Calculated properties

With r2SCAN, we obtain for one sulfur atom introduced into the amorphous Ti35Si22N43 structure (in one cell, at the highest saddle of the easiest endless path, with nearby atoms N 1.95, Ti 2.35, Ti 2.46, Ti 2.48, Ti 2.50, Ti 2.93 Å away) (remark: a learned potential made the glass; no mode is imaginary here, as the unstable one also moves the host) a S vib. freq. (lowest of 3, fixed host) of 128 1/cm, a vibrational wavenumber of S in the frozen host (intermediate of three modes) of 231 1/cm and a frequency of the highest of three localized S vibrations with the host held fixed of 340 1/cm.